Calculated properties

Formula	Symmetry	Case	Method	Remark	Result
Zr4PtZn	C2/m	+1% biaxial strain in the (001) plane	MACE-MPA-0 (machine-learned potential)	-	E_strain 2.203 meV per atom; mean in-plane stress σ_∥ (positive = tensile) 1.714 GPa
BGaN2	P3m1	+1.6% biaxial strain in the (0001) plane, other dimensions held	PBEsol	-	E_strain 7.213 meV per atom; mean in-plane stress σ_∥ (positive = tensile) 8.442 GPa
In3Ga2P2As3	R3m	+0.5% biaxial strain in the (0001) plane	WC	-	E_strain 0.468 meV per atom; mean in-plane stress σ_∥ (positive = tensile) 0.610 GPa
Bi3SbTe6	Cm	+2% biaxial strain in the (100) plane	GFN1-xTB (tight binding)	-	E_strain 4.415 meV per atom; mean in-plane stress σ_∥ (positive = tensile) 1.143 GPa
ordered MnPS1.5Te1.5	-	ultrathin sheet, +2% biaxial strain in its plane	SevenNet-0 (machine-learned potential)	-	E_strain 3.812 meV per atom; average in-plane stress (tensile positive) 0.821 N/m
InCu3O2 (indium copper oxide)	P2	+1.2% biaxial strain in the (001) plane	PBE	-	E_strain 0.232 meV per atom; mean in-plane stress σ_∥ (positive = tensile) 0.318 GPa
AlPS4	I222	+2.4% biaxial strain in the (001) plane	LDA	doubtful: it relaxed to a cell whose proportions differ from the given one's by over 8%	E_strain 4.524 meV per atom; mean in-plane stress σ_∥ (positive = tensile) 1.456 GPa
HfZrTiSe6	-	sheet, +0.75% biaxial strain in its plane	CHGNet 0.3.0 (machine-learned potential)	-	E_strain 0.523 meV per atom; average in-plane stress (tensile positive) 0.273 N/m
HfNNbO3	P21	-1.5% biaxial strain in the (001) plane, other dimensions held	SevenNet-l3i5 (machine-learned potential)	-	E_strain 8.079 meV per atom; mean in-plane stress σ_∥ (positive = tensile) -7.800 GPa
NbWSi4 (niobium tungsten silicide)	C2/m	+2.25% biaxial strain in the (100) plane, other dimensions held	PET-OMat-S (machine-learned potential)	-	E_strain 20.23 meV per atom; mean in-plane stress σ_∥ (positive = tensile) 9.331 GPa
CuZnO2	P3m1	+2.25% shear strain between [1-100] and [0001]	SevenNet-0 (machine-learned potential)	-	E_strain 0.413 meV per atom; shear stress σ_s 0.494 GPa
EuGe2-type CaSi2	-	-2.25% biaxial strain in the (11-20) plane	r2SCAN	doubtful	E_strain 9.093 meV per atom